Computed values

Task: estimate the ωB97M-V//ωB97X-D3(BJ) result for the gas-phase dissociative electron attachment e⁻ + (SiH2O)3 → H5O3Si3⁻ (SMILES O1[SiH]O[SiH2]O[SiH2]1) + H (parent molecule: cyclotrisiloxane) (remark: not checked against measurements).
Answer: thermochemical threshold at 0 K 2.20 eV

Q: What does CCSD(T)//ωB97X-D3(BJ) give for the gas-phase DEA channel IrO2(OH)2 + e⁻ → IrO2(OH) + OH⁻ (remark: not checked against measurements; some of this molecule's thresholds have a large triples correction)?
A: The thermochemical threshold at 0 K is -0.32 eV.